DFT results

Crystal, Symmetry, Method, Remark, ΔEf [eV per atom]
Ga1 Ge3 H12 N1, #160, vdW-DF2, -, 0.13
ordered PbS0.375Se0.125Te0.5, #166, PET-OMat-S (machine-learned potential), -, -0.47
In4AlP3Sb2, Imm2, r2SCAN+SOC, doubtful: it includes the strain energy of another functional's geometry, -0.31
ordered Mg0.25Zn0.75S0.75Te0.25, #38, r²SCAN, -, -1.02
ordered Sc0.5In0.25Al0.25N, #166, r²SCAN, -, -1.37
TaIr4Al5, P4/mmm, OFR2, -, -0.82
Au1 Cl2 I1 K2 Rb2, #10, SOGGA, doubtful: it includes the strain energy of another functional's geometry, -1.32
Nb1 Ni1 Rh1, #107, HSE, doubtful: it includes the strain energy of another functional's geometry, -0.43
Ni1 Ru1 Si2 Zr1, #119, SevenNet-0 (machine-learned potential), -, -0.81
ordered In1.5Al0.5Te3, #146, MACE-MPA-0 (machine-learned potential), -, -0.25
Nb1 O12 Y6, #148, MACE-MPA-0 (machine-learned potential), -, -3.49
Cu2 Ge1 Se1 Te2, #36, r²SCAN, -, -0.14